DFT (r2SCAN) predicts that W<sub>3</sub>Nb<sub>2</sub>Ta<sub>4</sub> in P-3m1, no. 164 has a compression modulus of 230 GPa. DFT (r2SCAN) gives ZrMgLa<sub>2</sub> in P4/mmm, no. 123 a shortest La–La bond length of 3.45 angstrom, a shortest Mg–Mg bond length of 3.45 angstrom and a shortest Zr–Zr bond length of 3.45 angstrom.